Computed values

Compound & Space group & Case & Functional & Remark & Result & experiment \\
\hline
GeSn4C & Cm & - & r²SCAN+SOC & - & mean atomic volume 25.7 Å³ per atom & - \\
NbRh & P4/mmm & +3.6% shear strain between [100] and [001] & DFT (LDA) & - & N(E) within ~0.2 eV of E$_{F}$ 0.833 states/eV per atom; Fermi-surface average of v$_{F}$ 5.969 10⁵ m/s & - \\
Nb2RuN & P-6m2 & - & DFT (PBEsol) & without LO-TO splitting & highest-frequency Γ mode without LO–TO splitting 530 1/cm & - \\
monoclinic Ge$_{2}$SO$_{3}$ & P2$_{1}$ & - & DFT (LDA) & - & ΔE$_{f}$ -1.46 eV per atom & - \\
hexagonal CrS & P6$_{3}$/mmc & - & hybrid DFT (HSE06) & not the ground state & N(E) within ~0.2 eV of E$_{F}$ 0.262 states/eV per atom; spin polarization around the Fermi energy 99.99 %; largest atomic spin magnetic moment 3.807 μB & CrS (monoclinic, C2/c): ordered moment 3.4 μB (for Cr, neutron diffraction) \\
trigonal SnGeSiO$_{6}$ & P312 & (0001) in-plane biaxial strain of -4.5%, no out-of-plane cell relaxation & N12 & - & average high-frequency dielectric constant 3.650; direction-averaged n(0) 1.910; optical birefringence (extraordinary minus ordinary) -0.006 & - \\
L21 MnRu$_{2}$Sn & - & - & SevenNet-0 (machine-learned potential) & not the ground state; without LO-TO splitting & highest-frequency Γ mode without LO–TO splitting 192 1/cm & - \\
orthorhombic ordered Hf$_{0.75}$Zr$_{0.25}$N & Pmm2 & - & PET-OMAD-S (machine-learned potential) & - & ΔE$_{f}$ -1.92 eV per atom & - \\